First-principles data

- gaseous Cu(dmap)2, name: bis(1-dimethylamino-2-propoxo)copper: G0W0@ωB97X-D3(BJ)//ωB97X-D3(BJ) (remark: not checked against measurements) electron binding energy of occupied level 7, numbered downward from the highest with degenerate levels taken together 9.7 eV, electron binding energy of occupied level 8, numbered downward from the highest with degenerate levels taken together 9.7 eV, electron binding energy of occupied level 9, numbered downward from the highest with degenerate levels taken together 10.0 eV, electron binding energy of occupied level 10, numbered downward from the highest with degenerate levels taken together 10.1 eV, electron binding energy of occupied level 11, numbered downward from the highest with degenerate levels taken together 10.5 eV, electron binding energy of occupied level 12, numbered downward from the highest with degenerate levels taken together 10.8 eV
- gaseous Ge(OEt)2, name: diethoxogermanium: G0W0@ωB97X-D3(BJ)//ωB97X-D3(BJ) electron binding energy of occupied level 7, numbered downward from the highest with degenerate levels taken together 14.0 eV, electron binding energy of occupied level 8, numbered downward from the highest with degenerate levels taken together 14.2 eV, electron binding energy of occupied level 9, numbered downward from the highest with degenerate levels taken together 14.6 eV, electron binding energy of occupied level 10, numbered downward from the highest with degenerate levels taken together 15.6 eV, electron binding energy of occupied level 11, numbered downward from the highest with degenerate levels taken together 15.8 eV, electron binding energy of occupied level 12, numbered downward from the highest with degenerate levels taken together 16.3 eV
- gaseous SiH(NsBu2), name: (di-sec-butylamido)hydridosilicon: G0W0@ωB97X-D3(BJ)//ωB97X-D3(BJ) electron binding energy of occupied level 7, numbered downward from the highest with degenerate levels taken together 13.3 eV, electron binding energy of occupied level 8, numbered downward from the highest with degenerate levels taken together 13.8 eV, electron binding energy of occupied level 9, numbered downward from the highest with degenerate levels taken together 14.3 eV, electron binding energy of occupied level 10, numbered downward from the highest with degenerate levels taken together 14.8 eV, electron binding energy of occupied level 11, numbered downward from the highest with degenerate levels taken together 15.5 eV, electron binding energy of occupied level 12, numbered downward from the highest with degenerate levels taken together 16.0 eV
- gaseous As(NH2)(NHtBu)2, name: aminobis(tert-butylamino)arsine: G0W0@ωB97X-D3(BJ)//ωB97X-D3(BJ) electron binding energy of occupied level 7, numbered downward from the highest with degenerate levels taken together 12.3 eV, electron binding energy of occupied level 8, numbered downward from the highest with degenerate levels taken together 12.6 eV, electron binding energy of occupied level 9, numbered downward from the highest with degenerate levels taken together 13.1 eV, electron binding energy of occupied level 10, numbered downward from the highest with degenerate levels taken together 13.4 eV, electron binding energy of occupied level 11, numbered downward from the highest with degenerate levels taken together 13.8 eV, electron binding energy of occupied level 12, numbered downward from the highest with degenerate levels taken together 14.2 eV
- gaseous NI3, name: nitrogen triiodide: G0W0@ωB97X-D3(BJ)//ωB97X-D3(BJ) electron binding energy of occupied level 7, numbered downward from the highest with degenerate levels taken together 19.6 eV
- gaseous AcOMe, name: methyl acetate: G0W0@ωB97X-D3(BJ)//ωB97X-D3(BJ) electron binding energy of occupied level 7, numbered downward from the highest with degenerate levels taken together 15.3 eV, electron binding energy of occupied level 8, numbered downward from the highest with degenerate levels taken together 16.6 eV, electron binding energy of occupied level 9, numbered downward from the highest with degenerate levels taken together 17.0 eV, electron binding energy of occupied level 10, numbered downward from the highest with degenerate levels taken together 19.2 eV
- gaseous TiMeF2, name: difluoro(methyl)titanium: G0W0@ωB97X-D3(BJ)//ωB97X-D3(BJ) (remark: not checked against measurements) electron binding energy of occupied level 7, numbered downward from the highest with degenerate levels taken together 15.0 eV, electron binding energy of occupied level 8, numbered downward from the highest with degenerate levels taken together 15.4 eV, electron binding energy of occupied level 9, numbered downward from the highest with degenerate levels taken together 15.8 eV, electron binding energy of occupied level 10, numbered downward from the highest with degenerate levels taken together 22.0 eV, electron binding energy of occupied level 11, numbered downward from the highest with degenerate levels taken together 35.5 eV